Simulation summary

According to r2SCAN+rVV10, NH₂/H-terminated GaN(101̄0) (NH₂ on every top Ga, H on every top N) with 2.0 NH₂ nm⁻² exchanged for Cl (0.99 nm² cell) (remark: from a provisional projection) has a mean ICOHP of the intact Ga–N back bonds before modification, for surface Ga bonded to 1 Cl of the added atoms of -5.46 eV and a mean ICOHP of remaining gallium–nitrogen back bonds after the modification at surface Ga attached to 1 added Cl of -5.73 eV.